GaInB2P4 in P1; DFT-PBEsol; cell volume per atom: 16.5 Å³/atom
AuAgSn4 in P4/mmm; r²SCAN-L (remark: doubtful: it includes the strain energy of another functional's geometry); total-energy difference E − E_Imma: 6.09 meV per atom
Au3Mg4Sb in I4/mmm; DFT-PBEsol; bulk modulus: 77 GPa
ordered Sn0.5Ge0.2Si0.3 in Imm2; DFT-PBEsol; E_form: 0.11 eV/atom
MnRuLaSi2 in I-4m2; PET-OMat-S (machine-learned potential); minimum optical phonon frequency ω_min at the Γ point (imaginary modes negative): 135.2 cm⁻¹
Cd3Ni4Fe in P4/mmm; MACE-MPA-0 (machine-learned potential); cell volume per atom: 14.5 Å³/atom
CuLa4O7 in C2/m; DFT-r2SCAN; min. O–1NN distance: 1.907 Å; largest O–ligand distance in the first coordination shell: 2.528 Å
Al6TeSe2S3 in P3m1; MACE-MPA-0+D3(BJ) (machine-learned potential); single-crystal elastic constant C44: 11.02 GPa; νH: 0.282
P3Cl14Br in I4/m, -3% strain applied along the [110] axis; DFT-HSE06; me*: 0.69 m₀
Au2Ca2AsSb in P3m1, +1% biaxial strain parallel to (0001); DFT-r2SCAN; N(E) within ~0.2 eV of EF: 0.066 states/eV per atom; E_strained − E_unstrained: 2.945 meV per atom; direction-averaged in-plane stress σip (positive for tension): 1.963 GPa
AlGa6N3As4 in Imm2, applied [010]–[001] shear of +1.12%; DFT-r2SCAN; average nearest-neighbor distance ⟨dNN⟩: 2.200 Å; min. As–1NN distance: 2.371 Å; largest As–ligand distance in the first coordination shell: 2.395 Å
C7H8N4S in P2_1, -2% biaxial strain parallel to (001); HSE06+D3; calculated lowest direct band-gap energy E_dir: 3.851 eV
InFe3Mg2 in R-3m; DFT-HSE06; calculated band gap: 0.00 eV
L12 Pt3Co; PET-OMat-S (machine-learned potential); longitudinal sound velocity vl (polycrystalline): 4.200 km s⁻¹; shear sound speed (polycrystalline): 2.099 km s⁻¹; elastic-constant Debye temperature TD: 286.6 K
Rh2NpGe2 in I4/mmm; DFT-r2SCAN; net spin moment: 0.88 μ_B/atom
Ni4Ta3 in I4/mmm, +2% strain applied along the [100] axis; DFT (LDA); calculated band gap: 0.00 eV